DFT results

HSE06 on r²SCAN geometries gives an O atom (bonded to 1 In and 3 Zn; 3.96 Å from the defect) at interstitial H (charge -1; as a hydroxyl; nearest metals Zn at 2.3 Å, Zn at 2.4 Å, Zn at 2.5 Å, Zn at 2.5 Å and Zn at 2.5 Å) in amorphous In-Zn oxide (In:Zn = 1:3) (remark: such values missed their lab check; a learned potential made the glass; it may ionize in a larger cell; metals trap two of the electrons, and in HSE06 such forms are almost never as stable as charge +1) a quadrupole coupling C_Q of ¹⁷O of -2.56 MHz.
r²SCAN+rVV10//rev-vdW-DF2 gives the reaction SiCl<sub>4</sub>* → SiCl<sub>3</sub>* + Cl* on Ni-terminated δ-Ni<sub>2</sub>Si(100) (axes b < a < c) precovered with 3.8 SiCl per nm² (in-plane cell area 1.05 nm²) (remark: the same calculation in rev-vdW-DF2 missed its lab check on clean surfaces' barriers; the saddle is mainly another motion than the bond's breaking; the clean surface's value is doubtful) an energy of the transition state less that on the clean surface, both relative to the gas of 0.04 eV.
LAK with a full core hole on r²SCAN geometries gives an O atom (of a hydroxyl; neighbours In at 2.17 Å (which has 5 O), In at 2.26 Å (6 O), Zn at 2.26 Å (5 O); H at 0.971 Å; 0.97 Å from the defect) at interstitial H (charge +1; as a hydroxyl; nearest metals In at 2.6 Å, Zn at 2.7 Å, In at 2.8 Å, Zn at 2.9 Å and In at 3.0 Å) in amorphous InGaZnO_x (In/Ga/Zn molar ratio 1/2/1) (spectral broadening 1 eV, measured ZnO peak used as the energy calibration standard) (remark: not checked against measurements; a learned potential made the glass) a peak cross-section of the O K-edge absorption (1st of 3 peaks) of 1.35 Mb, a peak cross-section of the O K-edge absorption (2nd of 3 peaks) of 0.59 Mb and a peak cross-section of the O K-edge absorption (3rd of 3 peaks) of 0.49 Mb.
DFT (r2SCAN) gives an extra H atom in amorphous Ti47N33O20 (in one cell, at the highest saddle of the easiest endless path, with nearby atoms O 1.24, N 1.37, Ti 2.08, Ti 2.33 Å away) (remark: a learned potential made the glass) a Bader charge of H of 0.48 e, a rough partial volume of H of 2.5 Å³, a change in the cell's magnetic moment on adding H of -0.29 μB and a largest displacement of a host atom (one of Ti) of 0.48 Å.
transition-state theory on HSE06-D3(BJ)//r²SCAN+rVV10 gives the etch step NF3(g) → F (on 1 Ge) + NF2 (on 1 O) (NF3 breaking its N-F bond) on bare rutile GeO2(110) (1.07 nm² cell) (remark: not checked against measurements; sensitive to the slab's thickness) a log10 of the rate of crossing the barrier in s⁻¹ (from the gas at 1 Torr, per free site, 25 °C) of -8.4, a log10 of the rate of crossing the barrier in s⁻¹ (from the gas at 1 Torr, per free site, 250 °C) of -4.3, a log10 of the rate of crossing the barrier in s⁻¹ (from the gas at 1 Torr, per free site, 600 °C) of -1.9, a log10 of the rate constant of crossing the barrier in s⁻¹ (from the adsorbed state, 25 °C) of -0.3 and a log10 of the rate constant of crossing the barrier in s⁻¹ (from the adsorbed state, 250 °C) of 4.9.
PBEsol on HSE06 geometries predicts that substitutional titanium on the hafnium site in zircon-type HfSiO<sub>4</sub> (charge +1, spin 1/2, about C1 symmetry, nucleus: Ti with 7 O at 1.93 to 2.23 Å, part of the defect, 2.82 Å from the atom with the most spin) (remark: transition-metal guests' couplings missed their lab check) has an isotropic ⁴⁷Ti hyperfine coupling a of 0.38 MHz and an axial ⁴⁷Ti hyperfine coupling b (A∥ = a + 2b) of -0.09 MHz.
rev-vdW-DF2 gives CH<sub>3</sub>CH(CH<sub>3</sub>)OH* → CH<sub>3</sub>CH(CH<sub>3</sub>)O* + H* on Mo(110) precovered with 10.7 O/nm² (in-plane cell area 1.12 nm²) (remark: this method missed its lab check on clean surfaces' barriers; the layer has a lower arrangement that the search missed) an activation barrier from the adsorbed reactant of 0.70 eV and an energy of the transition state less that on the clean surface, both relative to the gas of 0.11 eV.
r²SCAN+rVV10//rev-vdW-DF2 predicts that the reaction Ir(CH2CHCHCH2)(Cp)* → Ir(CH2CHCCH2)(Cp)* + H* on Ir(211) precovered with 7.7 O per nm² (in-plane cell area 1.82 nm²) (remark: the same calculation in rev-vdW-DF2 missed its lab check on clean surfaces' barriers; the barrier may be too high, as the path starts above the reactants' lowest state) has an activation barrier from the adsorbed reactant of 1.44 eV and an energy of the transition state relative to the gas-phase reactant of -1.60 eV.